crystal & symmetry & case & functional & remark & result \\
\hline
gaseous Cu(O2CH)2⁺ & - & singlet, cation of: bis(formato)copper & r²SCAN-D4//ωB97X-D3(BJ) & - & E(triplet) − E(singlet) 1.14 eV \\
interstitial O2 in amorphous InGaZnO_x (In:Ga:Zn = 2:1:1) & - & averaged over sites bordering voids & HISS & a learned potential made the glass; not checked against measurements, and a related check on crystals missed & transition level ε(0/2-) measured down from the CBM 0.92 eV; transition level ε(0/-) measured down from the CBM 1.01 eV; transition level ε(-/2-) measured down from the CBM 0.83 eV \\
elementary step CH2CHCH2* + O* → CH2CCH2* + OH* on Mo(111) & - & - & rev-vdW-DF2 & - & length of the breaking C-H bond in the transition state 1.46 Å; length of the forming H-O bond in the transition state 1.25 Å; ν‡ (magnitude of the imaginary frequency, fixed slab) 1452 cm⁻¹; q_ads(TS), net Bader charge -1.71 e; ΔE_ZPE‡ for the forward reaction -0.17 eV \\
a-Si3N4 with 4.3 NH2/nm² and 4.3 NH/nm² & - & reaction C4H7O2* + H2 → nPrCOOH + H* at a full inhibitor layer of butanoic acid (bound by nPrCOOH + NH2* → C4H7O2* + NH3; 4.3 per nm²), simulation cell cross-section 1.16 nm² & optB88-vdW//r²SCAN+rVV10 & r2SCAN+rVV10 missed its lab check on layers' densities and losses; its edge-sharing tetrahedra may be unusually reactive; one patch of a glass that a learned potential made; the slab has a lower form & E_a from the adsorbed state 1.95 eV; E_TS − E(separated reactants) 1.83 eV; reaction energy from the separated reactants to the adsorbed products 0.39 eV; reaction energy from the separated reactants to the separated products 1.37 eV; by-product desorption energy 0.99 eV \\
the gas-phase reaction SiF3(OiPr) → SiF3 + OiPr & - & - & ωB97M-V//PBE0-D3(BJ) & not checked against measurements & BDE at 298 K 533.9 kJ/mol; Gibbs free energy change of the reaction at 298 K and 1 bar 481 kJ/mol; Gibbs free energy change of the reaction at 500 K and 1 bar 444 kJ/mol; Gibbs free energy change of the reaction at 700 K and 1 bar 406 kJ/mol \\
a C dangling bond (backed by three Si) near the interface of SiO2 on the polar faces of 4H-SiC & - & 0.8 Å into the 4H-SiC from interface 2, the C face, (000-1), of 4H-SiC against SiO2, total charge 0, reaction: C• + H2O → C-OH + H & r2SCAN meta-GGA & one path at one site in one model; only H's modes are counted; not checked against measurements & ΔZPE of the forward barrier for H -0.245 eV; ZPE(TS) − ZPE(initial state), D isotope -0.173 eV; ΔE_ZPE,rev (H) 0.028 eV; zero-point energy correction to the reverse barrier for deuterium 0.020 eV; zero-point energy contribution to ΔE of reaction, with hydrogen -0.273 eV; ΔZPE of reaction for D -0.193 eV \\
gas-phase reaction SiH(CH3)3 → SiH(CH3)2 + CH3 & - & - & a collision-limit estimate on ωB97M-V//PBE0-D3(BJ) with Lindemann falloff & not checked against measurements & log k upper limit (base 10, k in s⁻¹) at 300 °C and 100 Pa N2 -16.6 \\
gas-phase dissociation MoOCl(OtBu)⁺ → MoCl(OtBu) + O⁺ & - & - & ωB97M-V//ωB97X-D3(BJ) & not checked against measurements & dissociation energy at 0 K 12.42 eV \\
amorphous InGaZnO4 & - & O atom (bonded to 1 In, 1 Ga and 2 Zn; 3.48 Å from the defect) at an O vacancy holding one H (charge +1; as H on metal; the missing O was bonded to 1 In and 3 Zn; nearest metals Zn at 1.9 Å, Zn at 2.0 Å, In at 2.0 Å, Zn at 2.8 Å and Zn at 3.3 Å) & HSE06 on r²SCAN geometries & such values missed their lab check; a learned potential made the glass; includes a lasting rearrangement of the glass & nuclear quadrupole coupling constant C_Q of ¹⁷O -3.12 MHz \\
the reaction MoO2Cl2* → MoO2Cl* + Cl* on Si-terminated tetragonal MoSi2(112) precovered with 12.1 O per nm² & - & 1.24 nm² cell & harmonic transition-state theory on r²SCAN+rVV10//rev-vdW-DF2 & the same calculation in rev-vdW-DF2 missed its lab check on clean surfaces' barriers; the surface itself rearranges; the layer rearranges into a higher form than its reference, and a lower one may exist; the layer has a lower arrangement that the search missed; the saddle has no imaginary mode on a rigid slab; may include a further rebuilding of the surface; DFT didn't follow the whole path & 300 °C reverse rate constant per site at unit coverages, log10(k/s⁻¹) -4.8 \\
the aqueous cleavage of the Si-O bond of Si(NH2)(OH)2-OSiH3 (a cluster model of silicon oxynitride) by acid hydrolysis with H3O⁺ & - & 3 further explicit waters, etchant at 1 mol/L, associative path & ωB97M-V/C-PCM//B3LYP-D4 & this method missed its lab check & ΔG(TS4) vs. separated reactants (Si–O cleavage, 25 °C) 15.1 kJ/mol; product-complex free energy at 25 °C, referenced to the free reactants 7.8 kJ/mol \\
lateral C diffusion within the coincidence-lattice interface of Rh(111) on Ti-terminated TiN(111) & - & 16:13 lattice match, 13.9° rotation, strains of -0.4% and -0.4% in TiN & RPBE & the same calculation in r2SCAN missed its lab check; an idealized interface; metastable, as the host can rebuild around the defect & energy of substitutional C relative to the lowest-energy C configuration there 1.65 eV \\
MgO & Fm-3m & interstitial O, in its lowest form at each charge & DD-r²SCAN & not checked against measurements & minimum principal component of the elastic dipole tensor for q = 0 (positive = expansive) 11.2 eV; intermediate eigenvalue of the elastic dipole tensor in charge state 0 (positive for lattice expansion) 11.2 eV; maximum eigenvalue of the elastic dipole tensor P_ij for q = 0 (positive = expansive) 22.6 eV \\
gas-phase elimination of atomic oxygen from RuOF⁺ yielding RuF⁺ & - & - & ωB97M-V//ωB97X-D3(BJ) & not checked against measurements & dissociation energy at 0 K 4.09 eV \\
AsH3 adsorbed on bare C54-TiSi2(001) & - & coverage 0.64 per nm², intact & optB88-vdW & not checked against measurements; the thin slab distorts; the surface is metastable, as it has a lower form; at best metastable, as a reacted form is lower in r2SCAN+rVV10 & E_ad (negative values indicate attraction to the surface) -0.93 eV \\
clean Cu(111) & - & ordered monolayer of the amine C4H11N (R-NH2 → RNH2*, R = butyl), molecules packed at 3.64 per nm², 1 to a cell & optB88-vdW on rev-vdW-DF2 geometries & not checked against measurements; noisy by about 0.05 eV & substrate workfunction (WF) before SAM deposition 5.08 eV \\
gas-phase dissociation SiCl3(dmp)⁺ → SiCl2(dmp) + Cl⁺ & - & dmp: 3-dimethylaminopropyl & ωB97M-V//ωB97X-D3(BJ) & not checked against measurements & dissociation energy at 0 K 9.85 eV \\
cubic LiPt7 & Fm-3m & single-crystalline, (110) top surface, in-plane current with I ⟂ [1-10], specularity parameter p = 0 at all surfaces & r²SCAN + a Boltzmann size-effect model & not checked against measurements; its bulk resistivity comes from a calculation that missed its lab check & thin-film resistivity at 295 K and 5 nm thickness 18.8 micro-ohm cm; thin-film resistivity at 295 K and 10 nm thickness 14.8 micro-ohm cm; thin-film resistivity at 295 K and 20 nm thickness 12.8 micro-ohm cm \\
bare W(110) & - & reaction Hf(MeCp)2Me2 → HfC13H15* + H* + H* + CH3* (in which further bonds part too; Hf(MeCp)2Me2 = dimethylbis(methylcyclopentadienyl)hafnium), 1.13 nm² cell & optB88-vdW//r²SCAN+rVV10 & r2SCAN+rVV10 missed its lab check on barriers; a higher saddle may lie on the way; crowded by its periodic images; other bonds change too; the adsorbed molecule has a nearly broken bond & E_a from the adsorbed state 0.24 eV \\
TiN(111), with a full layer of O in the places of the next N, and H on one O in three & - & reaction OH* + H2 → H* + H2O, 0.93 nm² cell & optB88-vdW//r²SCAN+rVV10 & not checked against measurements & reaction energy from the separated reactants to the adsorbed products 1.00 eV; reaction energy from the separated reactants to the separated products 1.62 eV; by-product desorption energy 0.62 eV \\
GaN & P63mc & ordered alloy with In on 1 of 2 Ga sites, wurtzite-derived GaInN2 cell in P3m1, no net charge, (0001) planes fully occupied by indium, shear loading along [-12-10] on (10-10), relaxed so that only the applied shear stress remains & RPBE & - & τ_true(γ = 21%) 10.9 GPa; τ_true(γ = 24.5%) 11.5 GPa; τ_true(γ = 28%) 11.5 GPa; τ_true(γ = 29.8%) 11.4 GPa; τ_true(γ = 31.5%) 11.0 GPa \\
corundum-type Ga2O3 & - & tantalum interstitial (Ta_{i}) & HSE06 + a hydrogenic model with r²SCAN's band mass & a lower state may be missing; spin-orbit coupling matters here, and is left out; less sure for a partly filled d or f shell; the host's gap may be too narrow; this method missed its lab check & transition level ε(3+/2+) measured from the VBM 4.48 eV; transition level ε(3+/2+) measured down from the CBM 0.16 eV; transition level ε(2+/+) measured from the VBM 4.57 eV; transition level ε(2+/+) measured down from the CBM 0.07 eV; transition level ε(+/0) measured from the VBM 4.62 eV; transition level ε(+/0) measured down from the CBM 0.02 eV \\
clean NiAl(110) slab & - & surface Al atom (bonded to 6 Ni and 3 Al, and to F and C of the adsorbate; 0.1 Å above the adsorbate-free surface's top heavy atom) beside reacted hexafluorobutadiene (split into 2 × F (on Al) and C4F4 (on Al and Ni)), 1.08 nm⁻² coverage & r²SCAN ΔSCF on r²SCAN+rVV10 geometries & its lab check passed, but had no case like this; its calibration, in a metal, may not carry over; other products may be lower & Al 2p3/2 binding energy (referenced to the Fermi level, calibrated to one measured line) 73.39 eV \\
amorphous HfO2 surface bearing 6.7 OH groups per nm² & - & reaction O-H* + Hf(NMe2)4 → O-Hf(NMe2)3* + HNMe2 (Hf(NMe2)4 = tetrakis(dimethylamido)hafnium) at a full inhibitor layer of hexanethiol (bound by HexSH + OH* → C6H13S* + H2O; 4.2 per nm²), simulation cell cross-section 1.19 nm² & ωB97M-V//r²SCAN+rVV10 & not checked against measurements; a higher saddle may lie on the way; one patch of a glass that a learned potential made; the top may be a constrained point on the way into the layer & E_TS − E(separated reactants) 1.56 eV; inhibitor-induced shift in transition-state energy (inhibited minus uninhibited surface, each at its best site) 3.69 eV \\